Compound	Symmetry	Functional	Result
CoIrZn	I4mm, tetragonal	HSE06 hybrid DFT	computed bandgap energy 0.00 eV
Ce2PaO4Se	P4/mmm, tetragonal	HSE06 hybrid DFT	computed direct band gap 0.76 eV
Ca2MgIr4P3	P-4m2, tetragonal	r2SCAN meta-GGA	ratio of absorption cross-section to particle volume for a small sphere suspended in water at wavelengths of 400 to 700 nm 16 μm²/μm³; ratio of absorption cross-section to particle volume for a small sphere suspended in water at wavelengths of 700 to 1350 nm 5.0 μm²/μm³
C16H2Br2F10N4	P-1	r²SCAN+rVV10	electric field gradient Vzz at H 2.83 ×10²¹ V/m²; H quadrupolar asymmetry parameter ηQ 0.06; size of the H NMR quadrupolar coupling CQ 0.196 MHz; highest pure quadrupole resonance frequency of hydrogen 0.150 MHz; electric field gradient Vzz at Br 79.7 ×10²¹ V/m²; Br quadrupolar asymmetry parameter ηQ 0.22
Ta4WC5	R-3m, rhombohedral	r2SCAN meta-GGA	ratio of absorption cross-section to particle volume for a small sphere suspended in water at wavelengths of 400 to 700 nm 27 μm²/μm³; ratio of absorption cross-section to particle volume for a small sphere suspended in water at wavelengths of 700 to 1350 nm 2.8 μm²/μm³
BaCaRh4	F-43m, cubic	r2SCAN meta-GGA	normalized volume derivative of the magnetic moment, (V/M)(dM/dV) 1.81; bulk modulus −V(∂P/∂V) 117 GPa
Rb2NiBr4Cl2	I4/mmm	r²SCAN+U+rVV10	L* (CIELAB colour) 40; a* -8; CIELAB b* -11; C* (CIELAB color) 14
BaCuCmO2(BO3)	P4bm, tetragonal	r2SCAN meta-GGA	net magnetic moment 0.00 μB per formula unit